First-principles data

Compound	Space group	System	Theory	Remark	Result	measured
Ge₂TiSiO₈	No. 47	-	RPA@r2SCAN	-	formation energy from the elements -2.4 eV per atom	-
ordered In₀.₂₅Al₀.₇₅N	No. 160	-	hybrid DFT (HSE06)	-	formation energy from the elements -1.0 eV per atom	-
(100) Ti₅Si surface	No. 65	7.8 Å thick layer	r2SCAN+rVV10	-	near-Fermi-level density of states (DOS, window half-width ≈ 0.2 eV) 1.193 states/eV per atom	-
Sr2Rh4AgSb3	P-4m2	Pd substituting for Rh (site 1 of 3), 1 in 16	hybrid DFT (HSE06)	doubtful: it includes the strain energy of another functional's geometry	energy of substitution 0.2 eV	-
TaNb2VC2	P3m1	(11-20) surface, 7.7 Å film	DFT (r2SCAN)	-	average nearest-neighbor distance ⟨d_NN⟩ 2.069 angstrom; film thickness (nucleus to nucleus) 6.096 angstrom; shortest interatomic distance 1.956 angstrom	-
LaRhPF	P4/nmm	(100) surface, 7.8 Å film	DFT (r2SCAN)	-	work function φ 3.5 eV	-
CdHg₂S₂Se	No. 36	Cl-on-Se substitution (Cl(Se)), 1 out of 6	DFT (r2SCAN)	-	calculated largest energy gap near the Fermi level 0.286 eV; calculated energy separation between the highest filled and lowest empty states 0.000 eV	-
MgYAl₄	-	thin (100)-oriented layer, ~9 Å thick ({11-20} of the parent hexagonal lattice), outermost Mg replaced by Ag	HSEsol	-	near-Fermi-level density of states (DOS, window half-width ≈ 0.2 eV) 0.400 states/eV per atom	-
Cs3RbCd2Sn2Te8	P222	-	hybrid DFT (HSE06)	-	calculated energy band gap 1.7 eV	-
Mn₃N₂	No. 123	Zn-on-Mn substitution (Zn(Mn)) (5-fold site), 1 out of 24	PBEsol+DMFT	-	largest screened d-shell local moment in the paramagnetic phase 4.257 Bohr magnetons; max. instantaneous d moment 4.352 Bohr magnetons	-
(110) V₃Al surface	No. 123	6.5 Å thick layer	hybrid DFT (HSE06)	-	calculated energy band gap 0.0 eV	bulk V3Al (A15, Pm-3n): band gap 0 eV (a metal, no gap)
Sc2Au2Zn3	C2/m	(100) surface, 8.8 Å film	hybrid DFT (HSE06)	-	near-Fermi-level density of states (DOS, window half-width ≈ 0.2 eV) 0.482 states/eV per atom	-